- sodium cuprate(III) (NaCuO$_2$) (Cmcm, orthorhombic), temperature: 300, mass of: Na, mass: 7.0: Boltzmann equation in r2SCAN+U, with Na's mass set to 7 fraction of κ$_L$ due to wave-like tunneling at 300 K from the r2SCAN+U Boltzmann transport equation with one element's atomic mass altered 2.59 %, τ$_{4ph}$⁻¹/τ$_{tot}$⁻¹ of heat-carrying modes (300 K, BTE, r²SCAN+U, modified mass for one element) 14.0 %, Λ$_{50}$ at 300 K (phonon BTE, r2SCAN+U, mass of one element changed) 16.6 nm, r²SCAN+U phonon BTE thermal conductivity in the a direction at 300 K with a modified mass for one atomic species 5.33 W/(m K), b-axis κ$_L$ at 300 K (r2SCAN+U, phonon BTE, one element's mass altered) 6.56 W/(m K), r²SCAN+U Boltzmann transport lattice thermal conductivity κ$_{lat}$ along c at 300 K with one element assigned a different mass 29.59 W/(m K)